Calculations on the splitting of an adsorbed H$_2$ molecule into 2 H adatoms on I-precovered Ir(111), I coverage 5.8 nm⁻² (surface cell area 1.03 nm²) with r2SCAN+rVV10//rev-vdW-DF2 (remark: not checked against measurements; an adsorbed state may be short-lived; only a state on top of the layer, and a chemisorbed one may have been missed) yield a reaction energy (each species adsorbed separately) of -1.09 eV. With HSE06 on r2SCAN geometries, we obtain for an O atom (bonded to 3 Ga at 1.86 to 2.09 Å) in In-Ga-O in the amorphous phase (In:Ga at. ratio 1:5) (melt-quench model no. 4, without defects) (remark: such values missed their lab check; a learned potential made the glass) a quadrupole coupling C_Q of ¹⁷O of 7.17 MHz. Calculations on CuCl adsorbed on Al-terminated θ-CuAl2(001) precovered with 6.2 C2H5 per nm² (1.46 nm² cell) with optB88-vdW//rev-vdW-DF2 (remark: the same calculation in rev-vdW-DF2 missed its lab check on clean surfaces; the surface itself rearranges; the layer has a lower arrangement that the search missed) yield an adsorption energy (negative if bound) of -2.50 eV. With r²SCAN, we obtain for a free-standing [2$\bar{1}$$\bar{1}$0] NW (diameter 1.2 nm) of Al$_3$Pd$_2$ (P$\bar{3}$m1) (30 atoms/cell, cell formula Al$_{18}$Pd$_{12}$, 300 K, I ∥ wire axis, site-projected within atomic spheres) a share of the ballistic conductance (on the undercoordinated atoms) of 71.0 %. Calculations on an O atom (bonded to 2 In and 1 Zn; 3.11 Å from the defect) at an O vacancy holding one H (charge +1; as H on metal; the missing O was bonded to 1 In and 2 Zn; nearest metals Zn at 1.8 Å, In at 2.0 Å, Zn at 2.6 Å, Zn at 3.4 Å and Zn at 3.4 Å) in amorphous In-Ga-Zn oxide (In:Ga:Zn = 2:1:3) with LAK on r2SCAN geometries (remark: such values missed their lab check; a learned potential made the glass) yield a quadrupole coupling C_Q of ¹⁷O of 5.33 MHz. Calculations on an O atom (bonded to 1 In and 2 Ga at 1.85 to 2.19 Å) in In-Ga-O in the amorphous phase (In:Ga at. ratio 3:1) (melt-quench model no. 6, without defects) with HSE06 on r2SCAN geometries (remark: such values missed their lab check; a learned potential made the glass) yield a quadrupole coupling C_Q of ¹⁷O of 6.60 MHz. With transition-state theory on PBEsol, we obtain for a single W adatom on Cu(100) with Co in a quarter of its top layer (remark: not checked against measurements; a lower route may have been missed; a lower site may have been missed; the adatom is metastable, as it's lower once it enters or rearranges the surface; probably depends on the cell's size; functionals disagree on its spin; the added element's arrangement is assumed; the prefactor is assumed, and may be tenfold off) a rate per path of exchange with a surface atom (25 °C) of 17000 s⁻¹, a rate per path of exchange with a surface atom (100 °C) of 1.1e+06 s⁻¹, a rate per path of exchange with a surface atom (250 °C) of 1.5e+08 s⁻¹ and a rate per path of exchange with a surface atom (400 °C) of 2.3e+09 s⁻¹. Calculations on an ordered monolayer of the phosphonic acid C8H19O3P (R-PO(OH)2 → RPO3H* + ½ H2, R = octyl) on bare Al(111) surface (areal density 4.84 nm⁻², 1-molecule supercell) with rev-vdW-DF2 (remark: this kind of calculation missed its lab check; such changes were mostly too negative; a thicker slab binds a little more weakly) yield a change in work function on coating of -2.09 eV. With r²SCAN, we obtain for the point defect Sb$_{\mathrm{Ga}}$ in GaP (gallium(III) phosphide) (charge 0, atom: P with 3 Ga at 2.32 to 2.36 Å and 1 Sb at 2.63 Å, 2.6 Å from the defect) a Bader charge of P (ground state) of -0.81 e and a change in the Bader charge of P (from the perfect crystal) of -0.01 e. With PBEsol, we obtain for the band of the bend of NH bonded to two Si (the highest in wavenumber of 4 such; one mode per cell) at the reacting site after the step N-H* + SiCl4 → N-SiCl3* + HCl on NH$_2$/NH-terminated β-Si$_3$N$_4$(0001) (6.0 NH$_2$ nm⁻², 6.0 NH nm⁻²) (cell area 1.5 nm²) (remark: not checked against measurements; the product may have lower forms; rough, from few k-points) an infrared intensity (per cell, summed over both in-plane directions) of 53 km/mol. Calculations on the (Mg$_{\mathrm{C}}$–O$_{\mathrm{C}}$) defect complex in diamond (carbon) (charge -1, spin 1/2, about Cs symmetry, nucleus: O with 2 C at 1.42 Å and 1 Mg at 1.75 Å, part of the defect, 2.06 Å from the atom with the most spin) with PBEsol on HSE06 geometries yield an isotropic ¹⁷O hyperfine coupling a of -197 MHz, an axial ¹⁷O hyperfine coupling b (A∥ = a + 2b) of -11.5 MHz, a quadrupole coupling eQVzz/h of ¹⁷O of -11.9 MHz and a net spin on the atom (in its Voronoi cell) of 0.088 electrons. Calculations on nitrogen incorporated in place of oxygen in an amorphous Ga-Zn-O network (Ga-to-Zn ratio of 5 to 1) (O site originally coordinated by two Ga (1.81, 1.92 Å) and one Zn (2.02 Å), Fermi level at the CBM, referenced to ½N$_2$ and ½O$_2$) with DD-PBE0 (remark: a learned potential made the glass; not checked against measurements, and a related check on crystals missed; one site in one model) yield a formation energy (charge +1) of 6.63 eV and a formation energy (charge -1) of 2.41 eV. With r2SCAN on r2SCAN+rVV10 geometries, we obtain for intact adsorbed TiCl4 on HfO$_2$ (amorphous, 6.7 surface F per nm²) (at a coverage of 0.84/nm²) (remark: one small patch, and a learned potential made the glass; the surface is metastable, as it has a lower form; a bond of the surface opens) a shift of the vacuum level by the adsorbate (relative to the adsorbate-free surface) of 0.86 eV. With G0W0@ωB97X-D3(BJ)//ωB97X-D3(BJ), we obtain for gaseous Mg(NMe2)(OH) (name: (dimethylamido)(hydroxo)magnesium) a binding energy of occupied level 1 (counted from the highest, with levels of like energy grouped) of 7.8 eV. With transition-state theory with Eckart tunneling on PBE0-D3(BJ)//ωB97X-D3(BJ), we obtain for TiH(CH$_3$)Cl$_2$ + SiH$_4$ → TiH$_2$(CH$_3$)Cl + SiH$_3$Cl (gas-phase ligand exchange) (remark: not checked against measurements) a log10 of the rate constant in cm³ molecule⁻¹ s⁻¹ (100 °C, high-pressure limit) of -27.1, a log10 of the rate constant in cm³ molecule⁻¹ s⁻¹ (200 °C, high-pressure limit) of -24.2, a log10 of the rate constant in cm³ molecule⁻¹ s⁻¹ (300 °C, high-pressure limit) of -22.3 and a log10 of the rate constant in cm³ molecule⁻¹ s⁻¹ (400 °C, high-pressure limit) of -20.9. With HSE06-D3(BJ)//r2SCAN+rVV10 with a ωB97M-V cluster correction, we obtain for the etch step (*Ge)Si(OH)3 + H2O(g) → *GeH + Si(OH)4(g) (H2O breaking the last Si-Ge back bond) on slab of Ge(111) whose top-layer atoms are each capped with one H (1.25 nm² surface cell) (remark: not checked against measurements) an adsorption energy before reaction (negative if bound) of -0.46 eV, a reaction energy (from the separated reactants to the separated products) of -0.67 eV, a reaction energy (from the separated reactants to the adsorbed products, before desorption) of -0.89 eV and a desorption energy of the gaseous product of 0.22 eV. Calculations on a gain peak (mostly the O-H stretch of hydrogen-bonded OH bonded to Si; the higher in wavenumber of 2 such) in the infrared difference spectrum (after less before, reacting groups only, field normal to the surface, 20 cm-1 line width) of the step O-H* + O-Hf(OH)3* → (O)2Hf(OH)2* + H2O (earlier: HfCl4 binds at O-H and loses Cl as HCl, then H2O replaces the grafted group's Cl with OH, releasing HCl (three times)) on a-SiO$_2$ terminated by OH at an areal density of 4.1 nm⁻² (cell area 1.5 nm²) with r2SCAN+rVV10 (remark: not checked against measurements; one small patch, and a learned potential made the glass; the product may have lower forms) yield an infrared intensity gained (per cell, as that of one line of the same height) of 8.4 km/mol. With PBEsol at r2SCAN's lattice, we obtain for P on Ge's site next to a vacancy of Si in zinc-blende SiGe (F-43m) (an ordered alloy, charge +1, C3v symmetry, local vibrational mode: the only one, 2-fold degenerate) a harmonic wavenumber (64-site cell, one k-point) of 425 cm-1. With HSE06 on r2SCAN geometries, we obtain for a Zn atom (bonded to 4 O; 3.31 Å from the defect) at an O vacancy holding one H (charge -1; as H on metal; the missing O was bonded to 1 In and 2 Zn; nearest metals Zn at 1.6 Å, Zn at 1.8 Å, In at 1.8 Å, Zn at 2.8 Å and In at 2.9 Å) in amorphous multicomponent oxide with In, Ga and Zn cations in a mole ratio of 1:1:4 (remark: such values missed their lab check; a learned potential made the glass; metals trap two of the electrons, and in HSE06 such forms are almost never as stable as charge +1) a quadrupole coupling C_Q of ⁶⁷Zn of -24.5 MHz. With r2SCAN on HSE06 geometries, we obtain for the (B$_{\mathrm{Ga}}$–Be$_{\mathrm{Ga}}$) defect complex in GaN (gallium(III) nitride) (charge 0, spin 1/2, about Cs symmetry, nucleus: Ga with 4 N at 1.95 Å, 4.5 Å from the atom with the most spin, mean of 2 alike) (remark: the isotropic part lacks core polarization; in a test radical the isotropic part was over 25% off the all-electron value) an isotropic ⁶⁹Ga hyperfine coupling a of -6.19 MHz and an axial ⁶⁹Ga hyperfine coupling b (A∥ = a + 2b) of 0.48 MHz. With r2SCAN+rVV10//rev-vdW-DF2, we obtain for the decomposition step of surface-bound cyclic CH$_2$CH$_2$CH$_2$CH$_2$CH to cyclic CH$_2$CH$_2$CH$_2$CHCH plus adsorbed H on Hf/N-terminated HfN(100) (remark: not checked against measurements) a reaction energy (each species adsorbed separately) of -0.11 eV. With r2SCAN on HSE06 geometries, we obtain for Cr on La's site in hexagonal La2O3 (P-3m1) (charge -2, spin 5/2, about C1 symmetry, nucleus: Cr with 2 O at 2.03 Å, part of the defect and with the most spin) (remark: not checked against measurements; this charge is never the stable one; the ground state is unsure) a quadrupole coupling eQVzz/h of ⁵³Cr of 32.8 MHz. Calculations on 1L-GeS in the SnS-type phase (at -2% biaxial strain, in a form that is relaxed from a start with the two planes slid opposite ways, and the metals close together between the chalcogens, on the polar form's lattice) with PBEsol (remark: not checked against measurements; the gap closes, so it's sensitive to the k-mesh) yield an energy relative to the polar form of 85.93 meV per 4-atom cell. Calculations on MoO$_2$F$_2$(ads) → MoOF$_2$(ads) + O(ads) on Mo(110) at a CH$_3$ precoverage of 7.1 nm⁻² (surface cell area 1.12 nm²) with harmonic transition-state theory on optB88-vdW//rev-vdW-DF2 (remark: the same calculation in rev-vdW-DF2 missed its lab check on clean surfaces' barriers; may be too fast, as any rise to the separated fragments isn't counted) yield a log10 of the forward rate constant in s⁻¹ (200 °C) of 5.2, a log10 of the forward rate constant in s⁻¹ (300 °C) of 6.6, a log10 of the forward rate constant in s⁻¹ (400 °C) of 7.6 and a log10 of the reaction probability per collision from the gas (300 °C, if the layer doesn't block it) of 0.0. With harmonic transition-state theory on rev-vdW-DF2, we obtain for the reaction SiI3N(C(CH3)(NCH(CH3)2))(CH(CH3)2)* → iPr-amd* + SiI3* on Ni/Si-terminated NiSi(010) (axes b < a < c) (iPr-amd: N,N'-diisopropylacetamidinate) (remark: this method missed its lab check on barriers; the surface itself rearranges; a lower path, on which other bonds change too, may exist; only an estimate, as no saddle converged; further bonds break past the saddle) a log10 of the reaction probability per collision from the gas (300 °C) of -3.6. Calculations on initially bare GaAs(110), after adsorbing 8.9 HCl per nm² (1.35 nm² cell) with r2SCAN+rVV10 (remark: a rebuilt layer, which a real surface needn't reach) yield a mean Bader charge before the modification (lifted surface Ga bonded to 1 Cl of the added atoms) of 0.68 e, a mean Bader charge after the modification (lifted surface Ga bonded to 1 Cl of the added atoms) of 0.97 e, a mean length of the intact back bonds to As before the modification (lifted surface Ga bonded to 1 Cl of the added atoms) of 2.417 Å and a mean length of the intact back bonds to As after the modification (lifted surface Ga bonded to 1 Cl of the added atoms) of 2.411 Å. Calculations on the decomposition of chemisorbed or physisorbed CHCHCHCHCCH to surface-bound CHCCHCHCHC and H on N/Ti-terminated TiN(100) with r2SCAN+rVV10//rev-vdW-DF2 (remark: the same calculation in rev-vdW-DF2 missed its lab check) yield an activation barrier from the adsorbed reactant of 1.24 eV. With G0W0@ωB97X-D3(BJ)//ωB97X-D3(BJ), we obtain for gaseous In(SiCl3)Cl2 (name: dichloro(trichlorosilyl)indium) (remark: not checked against measurements) a binding energy of occupied level 2 (counted from the highest, with levels of like energy grouped) of 11.6 eV, a binding energy of occupied level 3 (counted from the highest, with levels of like energy grouped) of 12.1 eV, a binding energy of occupied level 4 (counted from the highest, with levels of like energy grouped) of 12.4 eV, a binding energy of occupied level 5 (counted from the highest, with levels of like energy grouped) of 12.8 eV, a binding energy of occupied level 6 (counted from the highest, with levels of like energy grouped) of 13.4 eV and a binding energy of occupied level 7 (counted from the highest, with levels of like energy grouped) of 14.0 eV. Calculations on interstitial S in the Pd(111) subsurface (1.7 S/nm², most stable site at a depth of 2.15–4.3 Å) with rev-vdW-DF2 yield a height of S above the clean surface's top atoms of -3.22 Å, a distance from S to the nearest Pd of 2.16 Å and a Bader charge of S of 0.07 e. Calculations on the (F$_{\mathrm{O}}$–N$_{\mathrm{O}}$) defect complex in C-type yttrium(III) oxide (charge +1, spin 1/2, about C1 symmetry, nucleus: O with 4 Y at 2.21 to 2.34 Å, 4.64 Å from the atom with the most spin) with HSE06 yield an isotropic ¹⁷O hyperfine coupling a of -5.71 MHz, an axial ¹⁷O hyperfine coupling b (A∥ = a + 2b) of -2.45 MHz, a quadrupole coupling eQVzz/h of ¹⁷O of -0.70 MHz, a field-gradient asymmetry η of 0.75, a net spin on the atom (in its Voronoi cell) of 0.014 electrons and a net s spin on the atom (in its PAW sphere) of 0.001 electrons. Calculations on the etch step (*Si)SiCl3 + Cl(g) → *Si• + SiCl4(g) (Cl• breaking the last Si-Si back bond; once the site has reacted with 2 HCl) on Si(100) 2×1 with both atoms of every dimer bearing one H (1.18 nm² surface cell) with RPBE//r2SCAN+rVV10 (remark: not checked against measurements; without the halogen atom's spin-orbit coupling) yield an adsorption energy before reaction (negative if bound) of -0.21 eV. Calculations on the H$_3$PO$_4$-aided aqueous reaction of water with the SiO$_2$ model cluster Si(OSiH$_3$)(OH)$_2$-OH that breaks the Si–O bond (extra explicit waters: 3, etchant: 1 M, mechanism: associative) with r2SCAN-D4/SMD//B3LYP-D4 (remark: this method missed its lab check) yield a Gibbs energy of the reactant complex relative to the separated reactants (25 °C) of 9.2 kJ/mol, a Gibbs energy of the intermediate relative to the separated reactants (adduct, 25 °C) of 71.5 kJ/mol and a Gibbs energy of the product complex relative to the separated reactants (25 °C) of 13.3 kJ/mol.